{"compound": "Ta₄WSe₁₀", "space_group": "Cm", "method": "MS-B86bl", "average DOS within approximately ±0.4 eV of the Fermi level [states/eV per atom]": 0.444}